At the DFT (r2SCAN) level, BeCN2 (space group P-1) shows a mass per unit volume of 2.13 g/cm3, a formation energy with respect to competing phases of 66 meV atom⁻¹ and an E_coh per atom of 5.77 eV/atom. At the r²SCAN+rVV10 level, KB5C (space group P4mm) shows a mass per unit volume of 2.51 g/cm3, a formation energy with respect to competing phases of -62 meV atom⁻¹ and an E_coh per atom of 5.94 eV/atom.